compound; space group; case; method; result
LaAgAu3In; R3m; -; r2SCAN meta-GGA; "density 12.44 g/cm³; mean distance to the nearest neighbour 2.949 Å; lattice constant a 5.673 Å; lattice constant c 13.69 Å; mean distance from Ag to its 6 nearest neighbours 2.809 Å; mean distance from Au to its 6 nearest neighbours 2.827 Å"
Sn3PbSi2; Imm2; +3.6% biaxial (100) strain at constant perpendicular cell length; DFT (PBEsol); lowest optical phonon at the zone centre (negative if imaginary) 34.20 cm⁻¹